Computed values

Compound  Case  Method  Remark  log10 k_−1 (k_−1 in s⁻¹, reverse step, ZPE-corrected) at 125 °C  log10 k_−1 (k_−1 in s⁻¹, reverse step, ZPE-corrected) at 400 °C
a Si dangling bond (backed by three Si) near the interface of HfO2/SiO2 on Si(001)  0.4 Å into the Si from interface 1, the upper (001) face of Si against SiO2, total charge 0, reaction: Si-H → bare Si + H in a nearby bond  HSE06 + transition-state theory with a kT/h prefactor  one path at one site in one model; the products have a lower arrangement; this method missed its lab check  4.9  8.4
Si DB (back bonds: 2 Ge, 1 O) near the HfO₂/SiO₂/Si₀.₇₅Ge₀.₂₅(001) interface (Si₀.₇₅Ge₀.₂₅ pseudomorphic to Si)  0.4 Å into the Si0.75Ge0.25 from interface 4, the lower (001) face of Si0.75Ge0.25 against SiO2, total charge 0, reaction: Si-H + HF → Si-F + H2  HSE06 + transition-state theory with a kT/h prefactor  one path at one site in one model; an end point may not be fully relaxed; the products have a lower arrangement; not checked against measurements  -20.0  -6.3
SiO2 on Si(001) (model 2)  Si dangling bond (backed by three Si, a centre of the Pb family) near the interface, 1.2 Å into the Si from interface 2, total charge 0, reaction: Si-H + H′2 → Si-H′ + HH′  r2SCAN+rVV10 + transition-state theory with a kT/h prefactor  one path at one site in one model; the same calculation in HSE06 missed its lab check  -17.9  -5.1
an O vacancy near the interface of Si4O5N2 on Si(001)  0.3 Å into the amorphous Si4O5N2 from interface 1, total charge 0, reaction: Si-Si + HF → Si-F + H-Si  HISS + transition-state theory with a kT/h prefactor  one path at one site in one model; not checked against measurements  -25.0  -9.3
SiO₂ layer on Si₀.₇₅Ge₀.₂₅(001) strained to match silicon in-plane  Si dangling bond (backed by two Si and one Ge, a centre of the Pb family) near the interface, 0.9 Å into the Si0.75Ge0.25 from interface 1, total charge +1, reaction: Si-H + H on an anion → bare Si + H2  r2SCAN + transition-state theory with a kT/h prefactor  one path at one site in one model; a lower spin state wasn't relaxed; the same calculation in HSE06 missed its lab check  8.4  10.5
a regular In-O bond near the interface of amorphous Al2O3 on amorphous InGaZnO4  3.3 Å into the amorphous InGaZnO4 from interface 2, total charge 0, reaction: In-O + H2 → In-H + H-O  HISS + transition-state theory with a kT/h prefactor  one path at one site in one model; may include a change elsewhere in the stack; the products have a lower arrangement; not checked against measurements  9.0  10.8
AsGaIn≡As• centre near the interface of Al₂O₃ on As-terminated In₀.₅Ga₀.₅As(001)  1.4 Å into the In0.5Ga0.5As from interface 2, the lower As-terminated (001) face of In0.5Ga0.5As against Al2O3, total charge 0, reaction: among the atoms of As• + H2O, a step that breaks O-H and forms As-H  r2SCAN + transition-state theory with a kT/h prefactor  one path at one site in one model; a more direct path may be much lower; not checked against measurements  9.8  11.3
host O atom near the interface of a-HfO₂ on a-InGaZnO₄  3.1 Å into the amorphous HfO2 from interface 1, total charge +1, reaction: O-H → H on another O, sought towards the channel's middle  r2SCAN + transition-state theory with a kT/h prefactor  one path at one site in one model; not checked against measurements  7.1  9.7
oxygen vacancy (V_O) close to the interface between amorphous HfO₂ and amorphous Al₂O₃  0.9 Å into the amorphous Al2O3 from interface 1, total charge 0, reaction: the O vacancy + H2 → 2 H on its cations  r2SCAN + transition-state theory with a kT/h prefactor  one path at one site in one model; the products have a lower arrangement; not checked against measurements  -1.9  4.4
an O vacancy near the interface of amorphous HfO2 on amorphous In3GaZn2O8  0.5 Å into the amorphous In3GaZn2O8 from interface 2, total charge +1, reaction: H in the O vacancy → the vacancy + H on a nearby anion  r2SCAN + transition-state theory with a kT/h prefactor  one path at one site in one model; may include a change elsewhere in the stack; the products have a lower arrangement; not checked against measurements  10.7  11.8
O vacancy close to the interface between SiO₂ and 4H-SiC(112̄0)  0.0 Å into the amorphous SiO2 from interface 1, total charge 0, reaction: Si-Si + H2O → Si-OH + H-Si  HISS + transition-state theory with a kT/h prefactor  one path at one site in one model; an end point may not be fully relaxed; may include a change elsewhere in the stack; not checked against measurements  -8.9  0.2
oxygen vacancy (V_O) close to the interface between amorphous ZrO₂ and amorphous SiO₂  2.7 Å into the amorphous ZrO2 from interface 1, total charge +1, reaction: H in the O vacancy → the vacancy + H on a nearby anion  HISS + transition-state theory with a kT/h prefactor  one path at one site in one model; the products have a lower arrangement; not checked against measurements  8.9  10.8
an O vacancy near the interface of orthorhombic Hf0.5Zr0.5O2(100) on amorphous SiO2  0.3 Å into the orthorhombic Hf0.5Zr0.5O2 from interface 1, total charge 0, reaction: the O vacancy + H2 → 2 H on its cations  HSE06 + transition-state theory with a kT/h prefactor  one path at one site in one model; the bonds that change differ from those named; not checked against measurements  -7.6  1.0
Si3≡Si• dangling bond near the HfO₂/Si(001) interface  0.7 Å into the Si from interface 2, the lower (001) face of Si against HfO2, total charge 0, reaction: Si-H → bare Si + H in a nearby bond  HSE06 + transition-state theory with a kT/h prefactor  one path at one site in one model; the atom ends bonded to another, not bare; the products have a lower arrangement; this method missed its lab check  6.9  9.6
dangling bond of N3≡Ga• type near the Al₀.₂₅Ga₀.₇₅N(0001)/Al₂O₃ interface  0.9 Å into the Al0.25Ga0.75N from interface 1, the Ga face, (0001), of Al0.25Ga0.75N against Al2O3, total charge +1, reaction: Ga-H + H on an anion → bare Ga + H2  r2SCAN + transition-state theory with a kT/h prefactor  one path at one site in one model; not checked against measurements  10.6  11.7
N dangling bond (backed by two Si) near the interface of Si₃N₄ on Si(001)  4.3 Å into the amorphous Si3N4 from interface 2, total charge 0, reaction: N• + H2 → N-H + H  HSE06 + transition-state theory with a kT/h prefactor  one path at one site in one model; not checked against measurements  4.6  8.2